| crystal | space group | theory | DOS(EF) (with SOC) [per eV per atom] | atomization energy per atom with SOC [eV per atom] |
|---|---|---|---|---|
| Al5Ir6Mn | Cmmm | r2SCAN | 0.14 | 5.89 |